DFT results

At the r²SCAN level, Mg-site Cu in rock-salt magnesium oxide (remark: the spin is unsure) shows a μ_Cu in the PAW sphere at defect charge state q = 0 of 0.67 μ_B.